Calculated properties

Task: estimate the PBEsol+SOC result for GaZnMn4C2 in P-6m2, #187.
Answer: density of states within about 0.2 eV of the Fermi level 0.599 states/eV per atom, largest spin moment on one atom 2.214 μB and largest orbital moment on one atom, in size 0.019 μB

Q: What does HSE06 give for Ni6CoW in Fmmm, #69 (remark: doubtful)?
A: The energy of formation is 0.0 eV/atom.

Q: What does GW (G₀W₀@r2SCAN) give for Zn6BeSe7 in R3m, #160?
A: The computed band gap is 2.8 eV.

Task: estimate the HSE06 result for Be2Zn3SSe4 in I-4m2.
Answer: computed smallest direct gap 3.097 eV

Q: What does MACE-MPA-0 (machine-learned potential) give for Ga2S3 in Cm, #8 (-0.8% axial strain in the [001] direction)?
A: The energy relative to the unstrained cell is 0.173 meV/atom and the uniaxial stress, positive in tension is -0.278 GPa.

Q: What does r2SCAN give for HgCu2GeSe3Te in Cm, #8?
A: The energy of formation is -0.3 eV/atom.

Task: estimate the HSE06 result for Pb5S2SeTe2 in R-3m, #166.
Answer: computed band gap 0.9 eV

Task: estimate the optPBE-vdW result for IrRu2Ti3 in I4/mmm, #139 ((001)-plane biaxial strain: -1.2%).
Answer: computed band gap 0.0 eV

Task: estimate the HSE06+D3 result for monoclinic benzene (C6H6) (+3% biaxial (001) strain at constant perpendicular cell length).
Answer: computed smallest direct gap 5.506 eV, energy relative to the unstrained cell 0.182 meV/atom and mean in-plane stress, positive in tension 0.455 GPa

Task: estimate the r2SCAN result for Ga2V6C in I4/mmm, #139 ((100)-plane biaxial strain: +1.5%).
Answer: lattice constant c 7.046 Å, density 6.588 g/cm³, mean distance to the nearest neighbour 2.161 Å, shortest distance from C to its first shell of neighbours 1.984 Å and longest distance from C to its first shell of neighbours 2.037 Å

Task: estimate the r2SCAN result for SnGe in F-43m, #216 (remark: without LO-TO splitting).
Answer: top optical phonon 237 cm-1

Q: What does r2SCAN+D3(BJ) give for VTiHfTe6 in P3m1, #156 ((0001)-plane biaxial strain: +0.8%)?
A: The net moment is 0.1 μB/atom.

Task: estimate the rVV10 result for C6H10S6 in C2 (at 6 GPa).
Answer: hole mass (harmonic mean over directions) 2.502 m_e

Q: What does PBEsol+DMFT give for AlTaTi2 in P4/mmm, #123?
A: The largest lasting moment of a d shell in the paramagnet is 0.133 μB, the largest instantaneous moment of a d shell is 1.637 μB and the mass enhancement of the quasiparticles is 1.122.

Q: What does HSE06 give for Pd6Mg2B in Fm-3m, #225 (remark: doubtful: it includes the strain energy of another functional's geometry)?
A: The energy of formation is -0.8 eV/atom.

Task: estimate the SevenNet-l3i5 (machine-learned potential) result for HgCu2SiS4 in Pmn21, #31.
Answer: energy of formation -0.4 eV/atom

Q: What does HSE06 give for RuPtNi4Si6 in Pmm2?
A: The energy of formation is -0.6 eV/atom.

Q: What does SevenNet-0 (machine-learned potential) give for Al2MnV in P4/mmm, #123 (remark: without LO-TO splitting)?
A: The top optical phonon is 301 cm-1.

Q: What does PET-OMat-S (machine-learned potential) give for Ga4ZnAu3Sr2 in P-4m2, #115?
A: The elastic constant C44 is 4.46 GPa, the Poisson's ratio (Hill average) is 0.420, the longitudinal speed of sound in a polycrystal is 2.915 km/s, the transverse speed of sound in a polycrystal is 1.081 km/s and the elastic Debye temperature is 130.6 K.

Task: estimate the PBEsol result for Fe2MoTiAs4 in Pm, #6.
Answer: computed band gap 0.0 eV

Task: estimate the PBEsol result for Fe3PuB2 in P6/mmm, #191 (remark: doubtful).
Answer: density 11.48 g/cm³, mean distance to the nearest neighbour 2.151 Å, lattice constant a 5.101 Å, lattice constant c 2.781 Å and mean distance from the Fe site to its 4 nearest neighbours 2.025 Å

Q: What does PBEsol give for alpha-cristobalite SiO2 in P41212?
A: The bulk modulus is 13 GPa.
When SiO2 (P41212) is measured, the bulk modulus is 16.4 GPa (α-cristobalite, 298 K, adiabatic, Voigt-Reuss-Hill average).

Task: estimate the r2SCAN result for NiMnFe2 in Fm-3m, #225 (in the Fe2MnPt lattice).
Answer: computed band gap 0.0 eV

Q: What does r2SCAN give for Cr2Zn2CoNi in Amm2?
A: The density of states within about 0.2 eV of the Fermi level is 0.460 states/eV per atom.

Task: estimate the r2SCAN+rVV10 result for SnZrSe2Te2 in P-3m1, #164.
Answer: volume 29 Å³/atom

Task: estimate the r2SCAN result for Sn2Ag2SiGeSe8 in C2, #5.
Answer: lattice constant a 8.866 Å, lattice constant b 10.54 Å, lattice constant c 8.840 Å, density 4.768 g/cm³, mean distance to the nearest neighbour 2.427 Å and β of the conventional cell 90.11 °

Task: estimate the HSE06 result for YNbSe4 in I41/a (at 2 GPa).
Answer: computed band gap 1.1 eV

Q: What does r2SCAN give for Ta2MoHfSi4 in Pmmm, #47?
A: The volume is 16 Å³/atom.

Q: What does r2SCAN+D3(BJ) give for W3TaSe8 in Imm2, #44?
A: The density of states within about 0.4 eV of the Fermi level is 0.254 states/eV per atom.

Task: estimate the r2SCAN result for RuMnLaP2 in C2, #5.
Answer: density 7.026 g/cm³, mean distance to the nearest neighbour 2.412 Å, lattice constant a 5.645 Å, lattice constant b 16.95 Å, lattice constant c 5.992 Å and β of the conventional cell 118.0 °

Task: estimate the MACE-MPA-0 (machine-learned potential) result for GaIn3As2Sb2 in Pm, #6.
Answer: bulk modulus 45 GPa

Q: What does PET-OMAD-S+D3(BJ) (machine-learned potential) give for Ga3In5Te8 in P3m1, #156 (remark: without LO-TO splitting)?
A: The top optical phonon is 277 cm-1.